Simulation summary

1. SrCa$_{2}$Te$_{3}$ in Immm, Sr-site Li, Δμ at the growth limit of lowest defect ΔH$_{f}$: r2SCAN+rVV10 with HSE06 band edges (remark: further charges may be stable) formation energy with Fermi level at valence band top (charge +1) 1.45 eV, formation energy with Fermi level at valence band top (charge 0) 1.05 eV, formation energy with Fermi level at valence band top (charge -1) 1.18 eV
2. In2Ta3Cl9 in C2/m: r2SCAN+rVV10 with HSE06 band edges p type limit above valence band -0.41 eV, n type limit below conduction band 1.02 eV
3. Ag$_{2}$MnCr$_{2}$Se$_{6}$ in C2/m, (13-1) surface plane, top layer AgSe$_{3}$, then MnCr$_{2}$: r²SCAN tensile surface stress averaged over directions 0.3 N/m
4. ordered Hg$_{0.5}$Cd$_{0.5}$Te in P3m1, Te-on-Cd antisite: r2SCAN+rVV10 with HSE06 band edges (remark: further charges may be stable) zero phonon line (electron capture at charge +1) 0.44 eV, relaxation energy (electron capture at charge +1) 0.41 eV, mean phonon energy (electron capture at charge +1) 12 meV, lower bound on the Huang Rhys factor (electron capture at charge +1) 33.4, classical barrier to nonradiative capture (electron capture at charge +1) 0.00 eV
5. Ti$_{0.25}$V$_{0.75}$N in Fm-3m, randomly substituted solid solution: r²SCAN mean sizes of spin moments in atomic spheres (Ti) 0.06 μB, mean sizes of spin moments in atomic spheres (V) 1.15 μB
6. CuScAs2O7 (001) surface in C2, top layer half a layer of O, then As: r²SCAN surface energy 0.40 J/m2
7. BiRhSe in P213, interstitial H: DD-RSH-CAM transition level above valence band (+1/0) 0.50 eV, transition level below conduction band (+1/0) 0.02 eV
8. Cs$_{4}$Mg$_{3}$H$_{10}$ in Cmce, Cs vacancy, crystallographic site 8f, atomic coordinates (0, 0.05, 0.36): r2SCAN with HSE06 band edges transition level above valence band (+1/-1) 1.90 eV, transition level below conduction band (+1/-1) 2.37 eV
9. LaAlO3 in Imma, (001) surface, ending in half a plane of O over O, from the bulk band edges: HSE06 electron affinity 2.40 eV
10. HfTaFe$_{4}$ in F-43m, (111) surface plane, top layer Hf, then Fe: r²SCAN work function 3.76 eV
11. CdGa$_{4}$As$_{4}$S in R3m, Ga-site Si, 3a (0, 0, 0.4): r2SCAN with HSE06 band edges transition level above valence band (+1/0) 1.23 eV, transition level below conduction band (+1/0) 0.01 eV
12. FeRh4CuIn2 in P4/mmm, neutral Fe vacancy, Fe-rich: r²SCAN (remark: ends as Rh on Fe's site beside a vacancy of Rh) formation energy 1.89 eV